Calculated properties

crystal	space group	method	result
monoclinic CsKTe₅	Cm	r²SCAN+rVV10 shifted to the HSE06 gap	refractive index at 589 nm nearly normal to the bc plane 2.12; refractive index along the b axis at 589 nm 4.73; refractive index at 589 nm at 9° to the c axis 4.98
orthorhombic Y₂(CO₃)₂(C₂O₄)·2H₂O	Cmcm	r²SCAN+rVV10 shifted to the HSE06 gap	refractive index na at 589 nm 1.60; refractive index along the b axis at 589 nm 1.58; real part of the refractive index for E ∥ c at 589 nm 1.55
monoclinic P₃TeO₉	Cc	r²SCAN shifted to the HSE06 gap	RI (589 nm, ⊥ bc plane) 1.75; real part of the refractive index for E ∥ c at 589 nm 1.81; refractive index along the b axis at 589 nm 1.84
triclinic C₃H₃N₇O₃	P1̄	r²SCAN+rVV10 shifted to the HSE06 gap	n(589 nm, E nearly ⊥ ac) 1.62; 589 nm refractive index along an indicatrix axis inclined at 47° to a 1.79; refractive index at 589 nm at 41° to the c axis 2.01
triclinic Tl₂AuInBr₆	P1	r²SCAN+rVV10 shifted to the HSE06 gap	refractive index at 589 nm at 4° to the c axis 2.26; refractive index at 589 nm for light polarized at 33° to b 2.28; 589 nm refractive index along an indicatrix axis inclined at 40° to a 2.38
LiLaAmSbO6	P-1	r²SCAN shifted to the HSE06 gap	refractive index at 589 nm for light polarized at 14° to b 1.97; 589 nm refractive index along an indicatrix axis inclined at 18° to a 1.98; refractive index at 589 nm at 15° to the c axis 2.00
orthorhombic Ti₃Sn₂O₁₀	Cmm2	r²SCAN shifted to the HSE06 gap	refractive index na at 589 nm 2.27; refractive index along the b axis at 589 nm 2.23; real part of the refractive index for E ∥ c at 589 nm 2.40
BaCaSe2	R-3m	r²SCAN+rVV10 shifted to the HSE06 gap	refractive index perpendicular to the c axis at 589 nm 2.35; real part of the refractive index for E ∥ c at 589 nm 2.37
trigonal Y₃ScC₂Se₂	P3m1	r²SCAN shifted to the HSE06 gap	refractive index perpendicular to the c axis at 589 nm 3.43; real part of the refractive index for E ∥ c at 589 nm 3.78
monoclinic CoZr₂S₄	Cm	r²SCAN shifted to the HSE06 gap	refractive index at 589 nm at 58° to the c axis 3.71; refractive index at 589 nm for light polarized at 17° to b 3.86; 589 nm refractive index along an indicatrix axis inclined at 28° to a 4.20
CeP2S6	P42/m	r²SCAN+rVV10 shifted to the HSE06 gap	refractive index perpendicular to the c axis at 589 nm 2.76; real part of the refractive index for E ∥ c at 589 nm 2.83
orthorhombic CaCu₂O₃	Cmmm	r²SCAN shifted to the HSE06 gap	refractive index na at 589 nm 3.21; refractive index along the b axis at 589 nm 2.52; real part of the refractive index for E ∥ c at 589 nm 1.90
NaTlBr4	Cmcm	r²SCAN+rVV10 shifted to the HSE06 gap	refractive index na at 589 nm 2.02; refractive index along the b axis at 589 nm 2.07; real part of the refractive index for E ∥ c at 589 nm 2.14
C4H12BKO12Sr	P1	r²SCAN+rVV10 shifted to the HSE06 gap	refractive index at 589 nm for light polarized at 21° to b 1.53; 589 nm refractive index along an indicatrix axis inclined at 34° to a 1.58; refractive index n for 589 nm light polarised almost normal to the a–b plane 1.62
orthorhombic IrPTe	Pmn2₁	r²SCAN shifted to the HSE06 gap	refractive index na at 589 nm 4.60; refractive index along the b axis at 589 nm 5.47; real part of the refractive index for E ∥ c at 589 nm 4.62
triclinic PbHCl₃	P1̄	r²SCAN shifted to the HSE06 gap + SOC	refractive index at 589 nm at 34° to the c axis 1.92; 589 nm refractive index along an indicatrix axis inclined at 36° to a 2.00; refractive index at 589 nm for light polarized at 27° to b 2.07